{"formula": "KY2CuS4", "sg": "Cmcm", "xc": "r2SCAN", "E_form [eV/atom]": -1.94}
{"formula": "HIO", "sg": "Pnma, orthorhombic", "xc": "r2SCAN+rVV10", "E_form [eV/atom]": -0.49}
{"formula": "Cu2AgAu7AlO2", "sg": "P3m1, trigonal", "xc": "r2SCAN+rVV10", "E_form [eV/atom]": -0.70}
{"formula": "LuAgS2", "sg": "I4_1md, tetragonal", "xc": "r2SCAN+rVV10", "E_form [eV/atom]": -1.50}
{"formula": "CaOsB", "sg": "P4/nmm", "xc": "PBEsol", "E_form [eV/atom]": -0.18}
{"formula": "Li2NbSbO6", "sg": "R3, rhombohedral", "xc": "r2SCAN", "E_form [eV/atom]": -2.25}
{"formula": "Ba2CaSb2", "sg": "P-3m1", "xc": "r2SCAN+rVV10", "E_form [eV/atom]": -1.17}
{"formula": "VAs", "sg": "P63/mmc", "xc": "r2SCAN+rVV10", "E_form [eV/atom]": -0.67}